{"formula": "trigonal Hg5ZnSe5Te", "sg": "P3, trigonal", "case": "+3% isotropic strain within the (0001) plane", "xc": "DFT-r2SCAN", "E(ε) − E(0) [meV atom⁻¹]": 13.18, "half-trace of the in-plane stress tensor (compression negative) [GPa]": 2.362}
{"formula": "orthorhombic Ga2Al2AsSb3", "sg": "Fmm2, orthorhombic", "case": "ordered, space group Amm2", "xc": "PET-OMAD-S (machine-learned potential)", "speed of sound (longitudinal, polycrystalline) [km s⁻¹]": 4.426, "transverse acoustic velocity v_T in polycrystalline form [km s⁻¹]": 2.507, "Debye characteristic temperature from elastic data [K]": 276.0}
{"formula": "Hg6SSeTe4", "sg": "P3m1", "case": "on the lattice of Cd6SSeTe4", "xc": "DFT-r2SCAN", "computed band gap [eV]": 0.00}
{"formula": "monoclinic Sr2MnN2O8", "sg": "C2/m, monoclinic", "xc": "MACE-MPA-0 (machine-learned potential)", "G_Hill [GPa]": 23.50, "Hill Young's modulus E_H [GPa]": 62.19, "Voigt-Reuss-Hill Poisson ratio ν_VRH": 0.323, "speed of sound (longitudinal, polycrystalline) [km s⁻¹]": 5.112, "transverse acoustic velocity v_T in polycrystalline form [km s⁻¹]": 2.613, "Debye characteristic temperature from elastic data [K]": 358.8}
{"formula": "orthorhombic BaNiO2 (barium nickel oxide)", "sg": "Cmcm, orthorhombic", "case": "+0.8% isotropic strain within the (100) plane", "xc": "r2SCAN50", "computed minimum direct band gap [eV]": 6.715}
{"formula": "orthorhombic HfTi3C2N2", "sg": "Pmmm, orthorhombic", "case": "(001) biaxial strain, ε_∥ = +1%, ε_⊥ = 0", "xc": "DFT-r2SCAN", "density of electronic states g(E) within roughly 0.2 eV on either side of the Fermi level [states/eV per atom]": 0.289, "E(ε) − E(0) [meV atom⁻¹]": 4.199, "half-trace of the in-plane stress tensor (compression negative) [GPa]": 6.554}
{"formula": "Ru4Pd5", "sg": "I4/mmm", "xc": "SevenNet-l3i5 (machine-learned potential)", "G_Hill [GPa]": 59.57, "Hill Young's modulus E_H [GPa]": 162.4, "second-order elastic constant C11 [GPa]": 268.7, "second-order elastic constant C12 [GPa]": 133.5, "second-order elastic constant C13 [GPa]": 176.7, "second-order elastic constant C33 [GPa]": 279.9}
{"formula": "monoclinic Ba2BiSbO2Te3", "sg": "Cm, monoclinic", "xc": "DFT-r2SCAN", "density [g cm⁻³]": 6.201, "⟨d_NN⟩ [Å]": 2.530, "length of lattice vector a [Å]": 14.61, "unit-cell edge length b [Å]": 4.379, "lattice parameter c [Å]": 10.09, "angle between the a and c axes of the conventional cell [degrees]": 122.2}
{"formula": "chalcopyrite CuGaS2", "case": "uniaxially strained by +1.5% along [100], zero transverse strain", "xc": "DFT-HSE06", "computed minimum direct band gap [eV]": 2.131, "harmonic mean of the directional hole effective masses [m_0]": 0.509, "stress along the uniaxial loading direction (positive for tension) [GPa]": 1.565, "measured": "unstrained CuGaS2 (chalcopyrite, I-42d): band gap 2.4 eV (300 K), hole mass 0.69 m_e"}
{"formula": "orthorhombic CTe2", "sg": "Cmce, orthorhombic", "xc": "SCAN+rVV10", "cell volume per atom [Å3/atom]": 33.0}
{"formula": "orthorhombic InGaSe2 (indium gallium selenide)", "sg": "Imma, orthorhombic", "xc": "DFT-r2SCAN", "cell volume per atom [Å3/atom]": 23.1}
{"formula": "tetragonal HfZrIr2Co2In2", "sg": "P-4m2, tetragonal", "xc": "SevenNet-0 (machine-learned potential)", "remark": "without LO-TO splitting", "top zone-centre optical mode [cm⁻¹]": 188}
{"formula": "mu-Ta7Co6", "case": "+1% [0001] uniaxial strain", "xc": "EAM (force field)", "cell volume per atom [Å3/atom]": 14.7}
{"formula": "triclinic Fe8Pt6CoPd intermetallic", "sg": "P-1, triclinic", "case": "15 GPa", "xc": "DFT-PBEsol", "magnetic moment [μ_B/atom]": 1.58}
{"formula": "rhombohedral Zr2WHf2C5 (zirconium tungsten hafnium carbide)", "sg": "R-3m, rhombohedral", "case": "constrained to the Zr2WTi2C5 lattice", "xc": "DFT-r2SCAN", "⟨d_NN⟩ [Å]": 2.227, "⟨d_NN⟩ (Hf site, 6-fold coordination) [Å]": 2.249}
{"formula": "trigonal VSn3S7Se", "sg": "P3m1, trigonal", "case": "-2% isotropic strain within the (0001) plane", "xc": "rVV10", "magnetic moment [μ_B/atom]": 0.09}
{"formula": "Mg2CdGeS4", "sg": "Cm", "case": "+3% biaxial strain in the (001) plane, other dimensions held", "xc": "vdW-DF-C09", "remark": "doubtful", "E(ε) − E(0) [meV atom⁻¹]": 17.87, "half-trace of the in-plane stress tensor (compression negative) [GPa]": 4.688}
{"formula": "La2AsSe", "sg": "Fmmm", "xc": "DFT-r2SCAN", "density [g cm⁻³]": 6.150, "⟨d_NN⟩ [Å]": 3.050, "length of lattice vector a [Å]": 8.699, "unit-cell edge length b [Å]": 12.31, "lattice parameter c [Å]": 17.42}
{"formula": "triclinic C3H3N3S3", "sg": "P-1, triclinic", "xc": "rVV10", "remark": "without LO-TO splitting", "top zone-centre optical mode [cm⁻¹]": 3230}
{"formula": "cubic SnTiCl6 (tin titanium chloride)", "sg": "Fm-3m, cubic", "xc": "DFT (LDA)", "computed band gap [eV]": 1.52}
{"formula": "trigonal Li2NbF6 (lithium niobium fluoride)", "sg": "P312, trigonal", "xc": "PBEsol+DMFT", "computed band gap [eV]": 0.93}
{"formula": "C4O2S4", "sg": "P21/c", "case": "at 0.5 GPa", "xc": "DFT (LDA)", "conduction-band effective mass [m_0]": 1.83}
{"formula": "monoclinic Hf2Nb2Ge3 (hafnium niobium germanide)", "sg": "C2/m, monoclinic", "xc": "DFT-r2SCAN", "ΔE_f [eV per atom]": -0.44}
{"formula": "monoclinic Cd3Zn4SSe6", "sg": "Cm, monoclinic", "case": "-0.75% [010] uniaxial strain", "xc": "DFT-r2SCAN", "cell volume per atom [Å3/atom]": 24.6}
{"formula": "tetragonal Na2BaIrO4 (sodium barium iridium oxide)", "sg": "I-4m2, tetragonal", "xc": "SevenNet-0 (machine-learned potential)", "cell volume per atom [Å3/atom]": 16.6}
{"formula": "tetragonal Li2BaSnO4 (lithium barium tin oxide)", "sg": "I-42m, tetragonal", "xc": "PBEsol+D3(BJ)", "remark": "doubtful", "harmonic mean of the directional hole effective masses [m_0]": 1.226}
{"formula": "triclinic Ca2LaRuO6 (calcium lanthanum ruthenium oxide)", "sg": "P-1, triclinic", "xc": "M05-2X", "magnetic moment [μ_B/atom]": 0.30}
{"formula": "SrAuSn2Ge", "sg": "I4mm", "xc": "DFT-r2SCAN", "density of electronic states g(E) within roughly 0.2 eV on either side of the Fermi level [states/eV per atom]": 0.235}
{"formula": "rhombohedral BiAt3", "sg": "R-3, rhombohedral", "xc": "r2SCAN+D3(BJ)", "conduction-band effective mass [m_0]": 0.37}
{"formula": "hexagonal LuAu2 intermetallic", "sg": "P6/mmm, hexagonal", "case": "+3.6% [0001] uniaxial strain", "xc": "DFT-r2SCAN", "avg. transverse strain ε_T [%]": -0.562}
{"formula": "AgCuIn", "sg": "I4/mmm", "xc": "DFT-r2SCAN", "density [g cm⁻³]": 8.806, "⟨d_NN⟩ [Å]": 2.725, "length of lattice vector a [Å]": 4.048, "lattice parameter c [Å]": 13.18, "⟨d_NN⟩ (In site, 9-fold coordination) [Å]": 2.860}
{"formula": "orthorhombic Fe14AlGa intermetallic", "sg": "Cmmm, orthorhombic", "xc": "DFT-r2SCAN", "computed band gap [eV]": 0.00}